rev-vdW-DF2 predicts that atomic nitrogen adsorbed on rhodium (111) with fluorine preadsorbed at 11.9 atoms/nm² (surface cell area 1.01 nm²) has a closest N(ads)–Rh(surf) contact of 1.88 angstrom.